r2SCAN+rVV10 predicts that the reaction Nb-O + H2O → Nb-OH + H-O of one molecule with one Nb-O bond in amorphous Nb2O5 (at one 1.86 Å bond picked for a low transition state and for a low product, with the attacked Nb bonded to 5 O, and the leaving O to 2 Nb at an angle of 110° to the bond, with the molecule beside it, before it reacts) (remark: a learned potential made the glass; other bonds change too) has a partial charge of the attacked niobium from Bader analysis of 2.85 e, a q_Bader(leaving O) of -1.07 e, a net Bader charge on the reacting molecule's O of -1.32 e and a Bader charge on the transferred H atom of 0.69 e.